Simulation summary

[r2SCAN meta-GGA] intermetallic Ca2Rh5Ga2Sn (P4/mbm): imaginary dielectric function ε_2 (interband only) at 3 eV = 9.4, imaginary dielectric function ε_2 (interband only) at 5 eV = 8.3
[r²SCAN+rVV10] C8H24Cu5N34 (P-1): linear pressure coefficient of E_g = 14.0 meV/GPa, calculated bandgap volume deformation potential α_V = -0.23 eV, calculated volume deformation potential of the minimum direct band gap = -0.20 eV, volume scaling exponent of the magnetic moment = 0.00, bulk modulus (K) = 16.2 GPa